Zr₅Bi₃As in P6₃/mcm, no. 193 | MACE-MPA-0 (machine-learned potential) (remark: without LO-TO splitting) | highest optical phonon frequency at Γ: 222 cm^-1